zincite (ZnO), missing O atom, charge +1, spin 1/2, about C3v symmetry, nucleus: Zn with 3 O at 1.93 to 1.94 Å, with the most spin, mean of 3 alike | hybrid DFT (HSE06) (remark: this charge is never the stable one; the isotropic part lacks core polarization) | a_iso(⁶⁷Zn) 68.6 MHz | ⁶⁷Zn anisotropic hyperfine constant b (A∥ = a + 2b) 5.62 MHz